r2SCAN+rVV10 run on hydroxylated tetragonal SrTiO3(001) (SrO termination, reconstructed) with Sr-Sr bridging OH and lattice OH, after replacing 0.8 OH per nm² with F, reaction OH(surface) + 1/2 F2(g) → F(surface) + 1/2 O2(g) + 1/2 H2(g), 1.21 nm² slab cell (remark: not checked against measurements) finished: avg. reaction energy, zero to current coverage = -1.13 eV
r2SCAN on HSE06 geometries run on low quartz (O2Si), Tc atom occupying a Si lattice site (Tc_Si), charge +1, spin 1, about C2 symmetry, nucleus: O with 1 Si at 1.67 Å and 1 Tc at 1.80 Å, 1.8 Å from the atom with the most spin, mean of 2 alike (remark: in a test radical the isotropic part was over 25% off the all-electron value) finished: Fermi contact hyperfine coupling a_iso of ¹⁷O = -12.6 MHz, ¹⁷O anisotropic HFCC A_aniso (A∥ = A_iso + 2A_aniso) = 6.99 MHz
r2SCAN+rVV10 run on δ-ZnCl2(100) surface, ligand transfer Cl* + Sn(acac)2 → acac* + SnCl(acac), which hands acac to a top Zn atom (originally bonded to 4 Cl), 1.82 nm² slab cell (remark: this method missed its lab check on barriers; a lower path may exist; no saddle was found) finished: activation energy from the adsorbed state = 1.09 eV
r2SCAN+rVV10 run on Si0.5Ge0.5(100)-2×1 with one Cl saturating the dangling bond of each dimer atom, etch step (*GeCl)(*Si)2SiCl + HCl(g) → (*GeCl)(*Si)SiCl2 + *SiH (HCl breaking the Si-Si back bond), reacting Si initially bonded to Cl (2.05 Å), Si (2.34 Å), Si (2.36 Å) and Ge (2.47 Å), breaking the 2.36 Å bond, cell area 1.22 nm² (remark: one random arrangement of the alloy) finished: change in outward dipole moment per cell from the initial surface to the transition state = -0.04 e Å, TS Hirshfeld charge (reacting Cl atom) = -0.16 e, TS Hirshfeld charge (reacting H atom) = -0.04 e, change in outward dipole moment per cell from the initial surface to the adsorbed products = 0.02 e Å
LAK ΔSCF on r2SCAN geometries run on non-crystalline In-Zn oxide of metal composition In:Zn = 1:2, O atom (neighbours Zn at 2.02 Å (which has 5 O), Zn at 2.06 Å (4 O), In at 2.38 Å (6 O), In at 2.41 Å (6 O), In at 2.42 Å (6 O)), defect-free quenched configuration #4 (remark: not checked against measurements; a learned potential made the glass) finished: O 1s XPS binding energy shift vs. the mean over O atoms in the defect-free film = 0.00 eV
r2SCAN + T-matrix and Boltzmann transport run on beta-Ga2O3 (space group C2/m), Mo atom occupying a Ga lattice site (Mo_Ga), tetrahedral Ga site, charge +1, 2 unpaired electrons, no free-carrier scattering, 1e20 defects/cm³, axes b < c < a (remark: this method missed its lab check on dopants that give free carriers; the defect's scattering is probably a little low; leaves out scattering by the defect's spin or reorientation) finished: κph (∥ a, 300 K) = 9.80 W m-1 K-1, phonon thermal conductivity in the b direction at 300 K = 16.0 W m-1 K-1, κph (⊥ ab, T = 300 K) = 13.5 W m-1 K-1
RPBE on rescaled r2SCAN geometries run on NTa2 (space group P-3m1), isolated 0.49 nm thick (0001) slab, slab of 3 atomic planes cleaved to leave Ta 1.26 Å above the underlying N plane on each face, conduction along [11-20] at 300 K (remark: not checked against measurements) finished: width-normalized ballistic conductance at ΔEF = -0.2 eV = 5.06 G₀/nm, width-normalized ballistic conductance at ΔEF = -0.1 eV = 5.27 G₀/nm, width-normalized ballistic conductance at ΔEF = +0.1 eV = 5.93 G₀/nm, width-normalized ballistic conductance at ΔEF = +0.2 eV = 6.18 G₀/nm
DD-r2SCAN run on monoclinic ZrO2 (space group P21/c), Cl on O's site next to Ge on Zr's site, in its lowest form at each charge (remark: not checked against measurements) finished: relaxation volume ΔV_rel of the +1 charge state, Fermi energy at the valence band edge = 6.6 Å^3, defect relaxation volume in charge state +1 at EF = E_CBM = 6.9 Å^3, ∂E^f/∂ε_biax, (001) plane, tensile ε > 0, q = +1, EF = VBM = 58 meV/%, strain derivative of the defect formation energy under uniaxial tension along [100], charge state +1, Fermi level at the VBM = 8 meV/%
r2SCAN run on an extra Ga atom in amorphous Al3O3N, charge +3, mean over cells' lowest sites (remark: a learned potential made the glass) finished: Bader charge of Ga = 1.86 e, total spin magnetic moment = 0.0 Bohr magnetons
r2SCAN run on CNb (space group Fm-3m), In interstitial (In_i) (remark: not checked against measurements; it pushes an atom of C off its site) finished: solution energy of In relative to bulk In = 11.07 eV
r2SCAN run on CW (space group P-6m2), vacancy-mediated migration of Fe, replacing tungsten, with a tungsten-site vacancy as its partner (remark: not checked against measurements; activation energies built on it missed their lab check) finished: barrier to migration parallel to the (001) plane = 3.51 eV, upper-bound activation energy for migration in three dimensions = 4.16 eV, energy of the highest solute–vacancy exchange transition state above the lowest-energy solute–vacancy pair = 2.15 eV
RPBE run on Ta (space group Im-3m), Ta-vacancy-assisted migration of Ta-site Ge, path: the lowest for long-range travel finished: migration energy = 0.82 eV
HSE06 run on bixbyite In2O3 (space group Ia-3), Mo atom occupying an In lattice site (Mo_In), charge +2, spin 1/2, on the In site with 6 O at a mean 2.19 Å, about C2 symmetry, nucleus: In with 6 O at 2.10 to 2.44 Å, 3.44 Å from the atom with the most spin, mean of 2 alike (remark: the isotropic part lacks core polarization) finished: principal ¹¹⁵In hyperfine coupling constant of smallest magnitude = 32.4 MHz, ¹¹⁵In A-tensor principal component (middle in magnitude) = 32.5 MHz, largest-magnitude principal value of the ¹¹⁵In hyperfine tensor = 34.2 MHz
rev-vdW-DF2 run on Rh(hfac)(CO)2 adsorbed on Rh(211) precovered with 5.6 CO per nm², 1.78 nm² cell, hfac: hexafluoroacetylacetonate (remark: this method missed its lab check on clean surfaces) finished: energy of adsorption (negative = exothermic) = -2.48 eV
r2SCAN ΔSCF on HSE06 geometries run on Al2O3/4H-SiC(0001) stack, O atom (bonded to 4 Al at 1.81 to 2.13 Å; 2.3 Å from the defect's centre; 5.0 Å into the amorphous Al2O3 from the interface at the Si face (0001) of 4H-SiC) at an O vacancy (charge 0; 5.3 Å into the amorphous Al2O3 from the interface at the C face (000-1) of 4H-SiC) in a stack (remark: atoms' shifts narrowly missed their lab check; one small model of the interface; not converged with the cell's size) finished: oxygen 1s binding energy minus its average over the interior of the amorphous Al2O3 lacking the defect = 0.26 eV
r2SCAN run on diamond-cubic Ge (space group Fd-3m), B on Ge's site next to P on Ge's site, at the measured lattice, charge 0, C3v symmetry, local vibrational mode: the 4th highest of 4 finished: harmonic frequency ω = 307 1/cm, harmonic LVM frequency for ¹⁰B instead of ¹¹B at the defect B site = 307 1/cm
PBEsol on HSE06 geometries run on HfO2 (space group Pca21), Ta atom occupying a Hf lattice site next to a Zr atom occupying a Hf lattice site (Ta_Hf–Zr_Hf), charge 0, spin 1/2, about C1 symmetry, nucleus: O with 1 Ta at 2.02 Å, 1 Zr at 2.14 Å and 1 Hf at 2.15 Å, 2.02 Å from the atom with the most spin (remark: the electron may be partly the host's own) finished: Fermi contact hyperfine coupling a_iso of ¹⁷O = 4.82 MHz, ¹⁷O anisotropic HFCC A_aniso (A∥ = A_iso + 2A_aniso) = -1.49 MHz, CQ(¹⁷O) = 2.03 MHz, net unpaired spin inside the atomic Voronoi polyhedron = 0.034 electrons
r2SCAN run on B4 OZn, Ru atom occupying a Zn lattice site (Ru_Zn) (remark: this charge state isn't settled) finished: Bader charge of the Ru atom in charge state +3 = 1.94 e, Bader charge of the Ru atom in charge state +2 = 1.69 e, Bader charge of the Ru atom in charge state +1 = 1.43 e, Bader charge of the Ru atom in charge state 0 = 1.05 e
HISS + one-dimensional multiphonon theory with HSE06 coupling run on B1 MgO, Pt atom occupying a Mg lattice site (Pt_Mg), total spin moment of 2 μB in the 0 charge state and 1 μB in the -1 charge state (remark: from an extrapolated curve; such values missed their lab check badly, and real capture can be far faster) finished: electron-capture cross section of the 0 charge state at 300 K, direct multiphonon process = 3.4e-15 cm²
r2SCAN run on amorphous mixed oxide of indium, gallium and zinc in the atomic proportions 1:4:1, Ga atom (neighbours O at 1.83, 1.88 and 1.96 Å; H at 1.54 Å; nearest metal Ga at 2.81 Å; 1.54 Å from the defect) at interstitial H (charge -1; as H on metal; nearest metals Ga at 1.5 Å, Ga at 2.6 Å, Ga at 2.6 Å, In at 2.9 Å and Zn at 3.2 Å) (remark: not checked against measurements; a learned potential made the glass; usually not the lowest form at this charge; includes a lasting rearrangement of the glass; without the cell's charged background, about 0.2 eV higher per unit of positive charge; with the core hole its sign may differ) finished: Ga 1s binding energy shift in the initial-state approximation, relative to the Ga mean in the pristine film = 0.06 eV, Ga 1s BE shift (initial state only, same atom, defective minus pristine) = 0.14 eV
HSE06 run on a Si vacancy near the interface of HfO2/SiO2 on Si(110), 0.6 Å into the Si from interface 4, the lower (110) face of Si against SiO2, at a site bonded to 1 O + 3 Si, Fermi level at the VBM of Si, against Si (remark: one site in one model; includes a wider rearrangement of the stack; not checked against measurements) finished: defect formation energy in charge state -1 = 4.48 eV
r2SCAN run on Al2Pt (space group Fm-3m), CaF2 prototype, tensile axis ∥ [110], all other σij = 0 (remark: past the first instability in r2SCAN) finished: stiffness of the softest long-wavelength acoustic mode at a tensile strain of 17.5% = 3.5 GPa
r2SCAN+rVV10//rev-vdW-DF2 run on cyclo[CCCH2CHCCHCH2CH]* + O* → cyclo[CCCHCH2CHCCHCH]* + OH* on Pt(111) (remark: not checked against measurements) finished: ΔE of reaction with adsorbates at infinite separation = 0.15 eV
LDA run on wurtzite AlN with Be on 4.17% of the cation sites and Sn on 4.17% of the cation sites, stress-free, one quasi-random Al44Be2Sn2N48 cell, lowest unconstrained path found for polarization reversal in 48 formula units (remark: not checked against measurements) finished: polarisation switching barrier = 91.6 meV per formula unit
r2SCAN molecular dynamics run on (100)-oriented silicon with 10.2 × 10¹⁴ chlorine atoms/cm² added to its bare p(2×2) asymmetric-dimer surface, one impact of a neutral 25 eV Kr atom, normal incidence, aim point 0.1 Å from the highest-lying Si, line–atom distances 1.85 Å (Cl, 1.0 Å above top) and 0.10 Å (Si, at top), 0 K slab, depth = distance below the highest host atom, negative when above (remark: one trajectory, not a mean) finished: potential energy change at 1.3 fs = -0.02 eV, potential energy change at 9.8 fs = 0.09 eV, potential energy change at 18.5 fs = 0.95 eV, potential energy change at 27.4 fs = 4.34 eV, potential energy change at 37.8 fs = 10.52 eV, potential energy change at 43.2 fs = 12.06 eV
DD-r2SCAN run on InGaZnO4 (space group P2/m), Sn on In's site next to Zn on Ga's site, with its cations ordered, on the In site with 6 O neighbours at a mean 2.19 Å, net spin 1 μB at charge +1 and 0 μB at charge 0 (remark: such values missed their lab check) finished: ΔE_rel at q = +1, initial geometry q = 0 = 0.95 eV, electron–phonon coupling strength (Huang–Rhys factor) in charge state +1, from the geometry of charge state 0 = 29, effective phonon energy at charge +1, +1/0 configuration coordinate = 28 meV, ΔE_rel at q = 0, initial geometry q = +1 = 1.24 eV, electron–phonon coupling strength (Huang–Rhys factor) in charge state 0, from the geometry of charge state +1 = 34, effective phonon energy at charge 0, +1/0 configuration coordinate = 32 meV
r2SCAN on HSE06 geometries run on rutile GeO2 (space group P42/mnm), Fe atom occupying a Ge lattice site (Fe_Ge), charge 0, spin 1, about D2h symmetry, nucleus: Fe with 6 O at 1.87 to 1.88 Å, part of the defect and with the most spin (remark: transition-metal guests' couplings missed their lab check; the orbital term is left out, and may be large) finished: isotropic ⁵⁷Fe hyperfine coupling constant A_iso = -13.6 MHz, ⁵⁷Fe dipolar hyperfine parameter A_dip (A∥ = A_iso + 2A_dip) = 10.2 MHz
r2SCAN on r2SCAN+rVV10 geometries run on B- and P-doped silica glass with B:P:Si = 3:2:14 (simulated as Si28B6P4O75), reaction Si-O + HCl → Si-Cl + H-O of one molecule with one Si-O bond, local geometry of one site picked for a low-energy final state: 1.6 Å bond from the attacked Si (4 O ligands) to the leaving O (bound to 1 B and 1 Si, 140° apart) (remark: the same calculation in r2SCAN+rVV10 missed its lab check on reaction energies; the glass is a bond-switching model) finished: reaction energy relative to the gas-phase molecule and the pristine glass (negative = exothermic) = -0.01 eV
LAK with a full core hole on r2SCAN geometries run on amorphous In-Ga-Zn oxide (In:Ga:Zn = 1:3:2), O atom (neighbours Ga at 1.82 Å (which has 4 O), Zn at 1.90 Å (4 O), In at 2.18 Å (5 O); 3.05 Å from the defect) at an O vacancy (charge 0; the missing O was bonded to 2 Ga and 1 Zn; nearest metals Ga at 1.7 Å, Ga at 1.7 Å, Zn at 2.8 Å, Ga at 3.2 Å and Ga at 3.3 Å), 1 eV broadening, energy scale calibrated to ZnO's measured peak (remark: not checked against measurements; a learned potential made the glass) finished: O K-edge absorption cross section at the 1st of 2 peaks = 0.88 Mb, absolute height of the 2nd of 2 peaks in the oxygen K-edge absorption spectrum = 0.94 Mb
optB88-vdW//rev-vdW-DF2 run on SiH2I2(ads) → SiH2I(ads) + I(ads) over Si-precovered (14.4 per nm²) Ru/Si-terminated RuSi(110) of the CsCl type, slab cell with a surface area of 0.97 nm² (remark: the same calculation in rev-vdW-DF2 missed its lab check on clean surfaces' barriers) finished: activation energy from the adsorbed reactant = 0.69 eV, transition-state energy referenced to the vapour-phase reactant = 0.03 eV
TASK run on O vacancy with added H near the interface of orthorhombic Hf0.5Zr0.5O2(100) on amorphous Al2O3, 0.0 Å from interface 1 on the amorphous Al2O3 side (remark: one site in one model; a metastable level in HSE06; the passivant doesn't stay bonded at the defect; its depth differs with its charge; the same calculation in HSE06 missed its lab check) finished: defect charge transition energy (+3/+2) above the valence band edge of orthorhombic Hf0.5Zr0.5O2 = 4.59 eV, defect charge transition energy (+2/+1) above the valence band edge of orthorhombic Hf0.5Zr0.5O2 = 0.90 eV
HISS run on beta-CSi, Mo atom occupying a Si lattice site (Mo_Si), total spin moment of 1 μB in the +1 charge state and 2 μB in the 0 charge state (remark: from an extrapolated curve; such barriers missed their lab check, and real ones can be far lower) finished: classical thermal barrier for hole capture from the 1D configuration-coordinate model, starting charge state 0 = 0.76 eV